Calculated properties

Within RPBE//r2SCAN+rVV10, the reaction Y* + 3 F* + TMEDA(g) → Y vacancy + YF3(TMEDA)(g) (TMEDA = tetramethylethylenediamine) at a top Y atom (originally bonded to 8 F) on (010) surface of YF3 (1.66 nm² cell) (remark: not checked against measurements) is found to have an energy of the overall reaction per atom removed of 2.01 eV.

Within PBEsol + Landauer transport, Cl at the asymmetric 60° grain boundary (-9 3 4)/(-5 -1 20) in C11b MoSi2 (lowest arrangement found, 3.32 solute atoms per nm²) (remark: the same calculation in r2SCAN missed its lab check on pure metals' clean boundaries; the solute changed the boundary's structure; a lower structure may exist; sensitive to the cell, as the crystal has few channels) is found to have a solute-induced increase in specific grain boundary resistance of 10.1 fΩ m², a specific resistance (resistance × area) of 28.5 fΩ m², a ⟨R⟩ for electrons impinging from the (-9 3 4) grain of 78.2 %, a ⟨R⟩ for electrons impinging from the (-5 -1 20) grain of 82.1 % and a Landauer conductance per unit area of 0.02811 ×10¹⁵ S/m².

An O atom (bonded to 3 Ga; 2.93 Å from the defect) at an O vacancy (charge 0; the missing O was bonded to 2 In and 1 Ga; nearest metals In at 1.8 Å, In at 2.3 Å, Ga at 2.6 Å, Ga at 3.0 Å and Ga at 3.3 Å) in amorphous multicomponent oxide with In, Ga and Zn cations in a mole ratio of 3:2:1 was studied in r2SCAN meta-GGA (remark: such values missed their lab check; a learned potential made the glass; it may ionize in a larger cell), where its C_Q(¹⁷O) equals 4.28 MHz and its quadrupolar asymmetry equals 0.46.

The band of the scissor of CH2 bonded to C and N (mixed with the antisymmetric deformation of CH3 bonded to N; the higher in wavenumber of 2 such; 2 modes per cell) at the reacting site after the step O-H* + Hf(NEtMe)4 → O-Hf(NEtMe)3* + HNEtMe on OH-terminated amorphous SiO2 (4.1 OH nm⁻²) (1.5 nm² cell) was studied in r2SCAN+rVV10 (remark: one small patch, and a learned potential made the glass; the product may have lower forms), where its weight of the assigned motion in the band equals 61 %.